According to HSE (33% exact exchange) defect energies in mass action, ZnTe doped to 10^16.7 cm⁻³ with arsenic and grown at 650 °C with the anion chemical potential a fraction 0.2 of the way from the anion-poor to the anion-rich limit has a log₁₀ of the hole density in cm⁻³ of 16.68, a base-10 logarithm of the equilibrium solubility in cm⁻³ of 19.04 and a dopant supersaturation of -0.860 eV.

At the DFT code (r2SCAN) level, GaAs doped to 10^19.2 cm⁻³ with beryllium and grown at 950 °C with the anion chemical potential a fraction 0.8 of the way from the anion-poor to the anion-rich limit shows a log₁₀ of the hole density in cm⁻³ of 19.20, a log₁₀ of the concentration of compensating charges in cm⁻³ of 15.95, a base-10 logarithm of the equilibrium solubility in cm⁻³ of 20.55 and a dopant supersaturation of -0.731 eV.

At the DFT code (r2SCAN) level, CdTe doped to 10^17 cm⁻³ with copper and grown at 700 °C with the anion chemical potential a fraction 1 of the way from the anion-poor to the anion-rich limit shows a log₁₀ of the hole density in cm⁻³ of 18.36, an EA − EV of 0.109 eV, a log₁₀ of the concentration of compensating charges in cm⁻³ of 14.51 and a dopant supersaturation of -0.939 eV.

According to our DFT code (r2SCAN), CuAlO2 with 50% CuGaO2, doped with 10^20.5 cm⁻³ Mg, grown at 700 °C with anion share 0.6 and copper share 1 and 10^−2 bar of hydrogen, annealed at 600 °C (remark: hydrogen from H2 or its compound with the anion, whichever gives it the lower chemical potential) has a log₁₀ of the hole density in cm⁻³ of 18.90 and a dopant supersaturation of -0.550 eV.

According to our DFT code (r2SCAN), SnS doped to 10^18.46 cm⁻³ with sodium and grown at 310 °C with the anion chemical potential a fraction 1 of the way from the anion-poor to the anion-rich limit has a log₁₀ of the hole density in cm⁻³ of 19.49 and a dopant supersaturation of -0.305 eV.

According to VASP (PBEsol with hybrid band edges), aluminum-doped 4H-SiC with a doping concentration of 10^19.55 cm⁻³, grown at 1700 °C and anion share 0.9 has a log₁₀ of the hole density in cm⁻³ of 17.08, an EA − EV of 0.354 eV, a log₁₀ of the concentration of compensating charges in cm⁻³ of 16.84 and a dopant supersaturation of -0.0470 eV.

At the HSE (33% exact exchange) defect energies in mass action level, CdTe doped to 10^17.4 cm⁻³ with arsenic and grown at 420 °C with the anion chemical potential a fraction 0.2 of the way from the anion-poor to the anion-rich limit shows a log₁₀ of the hole density in cm⁻³ of 17.13, a base-10 logarithm of the equilibrium solubility in cm⁻³ of 17.23 and a dopant supersaturation of 0.0419 eV.

At the VASP (PBEsol) level, a crystal of CuInSe2 grown at anion share 1, copper share 1 and a temperature of 650 °C, with zinc doping of 10^20.7 per cm³ shows a log₁₀ of the hole density in cm⁻³ of 20.89, an EA − EV of 0.0386 eV, a log₁₀ of the concentration of compensating charges in cm⁻³ of 20.08 and a dopant supersaturation of -0.182 eV.

According to our DFT code (r2SCAN), WS2 doped to 10^20.7 cm⁻³ with niobium and grown at 1100 °C with the anion chemical potential a fraction 0.5 of the way from the anion-poor to the anion-rich limit has a log₁₀ of the hole density in cm⁻³ of 20.70, an EA − EV of 0.110 eV and a dopant supersaturation of 0.00297 eV.

At the VASP (PBEsol with hybrid band edges) level, GaAs doped to 10^18.1 cm⁻³ with zinc and grown at 600 °C with the anion chemical potential a fraction 0.5 of the way from the anion-poor to the anion-rich limit shows a log₁₀ of the hole density in cm⁻³ of 18.04, a log₁₀ of the concentration of compensating charges in cm⁻³ of 13.02 and a dopant supersaturation of -0.477 eV.

At the HSE06 defect energies in mass action level, GaSe doped to 10^18.5 cm⁻³ with zinc and grown at 900 °C with the anion chemical potential a fraction 0.7 of the way from the anion-poor to the anion-rich limit shows a log₁₀ of the hole density in cm⁻³ of 16.43.

According to VASP (PBEsol with hybrid band edges), SnO, doped with 10^19.7 cm⁻³ Li, grown at 250 °C with anion share 1 has a log₁₀ of the hole density in cm⁻³ of 19.61.

According to our DFT code (r2SCAN), 10^19.88 cm⁻³ Ga-doped germanium grown at a temperature of 800 °C has a log₁₀ of the hole density in cm⁻³ of 19.88, an EA − EV of 0.00847 eV, a base-10 logarithm of the equilibrium solubility in cm⁻³ of 20.88 and a dopant supersaturation of -0.691 eV.

According to our DFT code (r2SCAN), GaSb doped to 10^20.12 cm⁻³ with zinc and grown at 695 °C with the anion chemical potential a fraction 0.9 of the way from the anion-poor to the anion-rich limit has a log₁₀ of the hole density in cm⁻³ of 20.12, an EA − EV of 0.0106 eV and a dopant supersaturation of -0.524 eV.

According to VASP (PBEsol), ZnTe, doped with 10^16.65 cm⁻³ Li, grown at 800 °C with anion share 0.2 has a log₁₀ of the hole density in cm⁻³ of 17.85, an EA − EV of 0.0447 eV, a log₁₀ of the concentration of compensating charges in cm⁻³ of 14.14 and a dopant supersaturation of -0.959 eV.

According to our DFT code (r2SCAN), 500 °C-annealed ZnS with a ZnSe content of 50% and sodium doping of 10^17 cm⁻³ (growth conditions: 775 °C, anion share 1, 10^−1 bar hydrogen) (remark: hydrogen from H2 or its compound with the anion, whichever gives it the lower chemical potential) has a log₁₀ of the hole density in cm⁻³ of 16.94 and a dopant supersaturation of -0.238 eV.

According to VASP (PBEsol with hybrid band edges), CuI doped to 10^15.1 cm⁻³ with lithium and grown at 200 °C with the anion chemical potential a fraction 1 of the way from the anion-poor to the anion-rich limit has a log₁₀ of the hole density in cm⁻³ of 19.03, a base-10 logarithm of the equilibrium solubility in cm⁻³ of 21.17 and a dopant supersaturation of -0.570 eV.

At the VASP (PBEsol) level, diamond (C) doped with boron to 10^19 cm⁻³ at a growth temperature of 1300 °C shows a log₁₀ of the hole density in cm⁻³ of 17.73, an EA − EV of 0.253 eV, a base-10 logarithm of the equilibrium solubility in cm⁻³ of 19.83 and a dopant supersaturation of -0.492 eV.

At the VASP (PBEsol with hybrid band edges) level, SnSe doped to 10^15.4 cm⁻³ with sodium and grown at 700 °C with the anion chemical potential a fraction 0.9 of the way from the anion-poor to the anion-rich limit shows a log₁₀ of the hole density in cm⁻³ of 19.64, a log₁₀ of the concentration of compensating charges in cm⁻³ of 15.51, a base-10 logarithm of the equilibrium solubility in cm⁻³ of 20.41 and a dopant supersaturation of -1.16 eV.

According to VASP (PBEsol with hybrid band edges), Si, doped with 10^18.5 cm⁻³ B, grown at 1200 °C has a log₁₀ of the hole density in cm⁻³ of 18.50, a base-10 logarithm of the equilibrium solubility in cm⁻³ of 19.95 and a dopant supersaturation of -0.595 eV.

At the HSE06 defect energies in mass action level, a 4H-SiC crystal grown in hydrogen (10^−1 bar, 1700 °C, anion share 1) with Al incorporated at 10^18.8 cm⁻³ (remark: hydrogen from H2 or its compound with the anion, whichever gives it the lower chemical potential) shows a log₁₀ of the hole density in cm⁻³ of 17.65, a log₁₀ of the concentration of compensating charges in cm⁻³ of 13.94 and a dopant supersaturation of -0.618 eV.

According to our DFT code (r2SCAN), GaAs doped to 10^18.24 cm⁻³ with zinc and grown at 420 °C with the anion chemical potential a fraction 0.6 of the way from the anion-poor to the anion-rich limit has a log₁₀ of the hole density in cm⁻³ of 18.22 and a dopant supersaturation of -0.574 eV.

At the DFT code (r2SCAN) level, GaAs–AlAs mixed crystal with 47% AlAs and Zn impurities at a density of 10^18.4 cm⁻³ (growth conditions: 750 °C, anion share 0.55) shows a log₁₀ of the hole density in cm⁻³ of 18.17, an EA − EV of 0.0512 eV and a dopant supersaturation of -0.763 eV.

According to our DFT code (r2SCAN), AlSb, doped with 10^20.45 cm⁻³ Zn, grown at 700 °C with anion share 0.75 has a log₁₀ of the hole density in cm⁻³ of 20.45, a base-10 logarithm of the equilibrium solubility in cm⁻³ of 20.50 and a dopant supersaturation of -0.0314 eV.